First-principles data

r²SCAN+D3(BJ) run on H4SnAs2F2 (space group C2/m) finished: E_f = -0.61 eV/atom
DFT-HSE06 run on Lu2Mn3NiGa4 (space group C222) (remark: not the ground state) finished: computed VBM–CBM gap = 0.00 eV
PET-MAD-S 1.6 (machine-learned potential) run on Al₃Ni₂ (space group Immm), -1% isotropic strain within the (100) plane finished: cell volume per atom = 12.9 A^3/atom
DFT-r2SCAN run on SrMgOTe (space group P6₃mc) finished: electron effective mass m* = 0.31 m_0
DFT-PBEsol run on BeSiAs₂ (space group Pna2₁) finished: electron effective mass m* = 0.33 m_0
vdW-DF3-opt2 run on Sc₂O₂Se (space group P3̄m1) finished: hole effective mass mh* harmonically averaged over directions = 0.471 m_0, shear modulus (VRH average) = 73.89 GPa, Young's modulus E in the Hill approximation = 187.3 GPa, elastic stiffness c11 = 220.2 GPa, elastic stiffness c12 = 93.57 GPa
PET-OMat-S (machine-learned potential) run on Ag₂InBS₄ (space group I4̄), +2% isotropic strain within the (001) plane finished: E(ε) − E(0) = 3.143 meV/atom, mean in-plane stress (negative in compression) = 1.192 GPa
r²SCAN+rVV10 run on Sc2CrAuC (space group P4/mmm), at 4 GPa finished: cell volume per atom = 15.5 A^3/atom